DFT results

compound & symmetry & case & functional & volume per atom [Å^3/atom] \\
\hline
ZrNiGe$_2$ & Pmn2$_1$, #31 & ε$_{biax}$ = -2% in the (010) plane & PBEsol & 15.5 \\